First-principles data

VMgPCl [P4/mmm], under biaxial strain of -2.25% in the (001) plane by DFT (PBE) → out-of-plane strain normal to (001) 0.565 %
NbTaSiGe [Pmm2] by DFT (PBE) → N(E) within ~0.2 eV of EF 0.416 states/eV per atom
Se [P3_121] by DFT-LDA (remark: doubtful: the gap is so narrow that the bands may be crossed or inverted) → theoretical band gap Eg 0.14 eV; vs lab value: band gap 1.8 eV (298 K)
Y5Ni2Bi [I4/mcm] by PET-OMAD-S (machine-learned potential) → volume per atom 24.2 Å³/atom
Al5CuMoW [P4/mmm] by DFT-LDA → volume per atom 14.1 Å³/atom
YAlN2 [P4/mmm], on the lattice of YScN2 by DFT (r2SCAN) → lowest zone-center optical phonon frequency (negative if imaginary) -342.7 cm^-1
ZrTiO4 [P-4m2], at 3 GPa by rigid-ion Morse (force field) → volume per atom 11.0 Å³/atom
Mn3Ba2LiO6 [Fmmm] by PBE+U → magnetization M 0.83 Bohr magnetons per atom